Computed values

Compound	Space group	Case	Theory	Result
RuWN	#129	(100) surface plane, film thickness 7.0 Å	r²SCAN	specific surface energy 2.81 J m-2
MgLi2	#63	(100) surface plane, film thickness 12.2 Å	r2SCAN+D3(BJ)	WF 3.45 eV
caesium triiodide	#62	(001) surface plane, film thickness 5.0 Å	PET-OMAD-S (machine-learned potential)	specific surface energy 0.08 J m-2
MgCd2Zn2Te5	Imm2	(010) surface, 4.5 Å film	PBEsol	average nearest-neighbour interatomic distance 2.644 Å; film thickness (nucleus to nucleus) 3.391 Å; min. internuclear distance 2.552 Å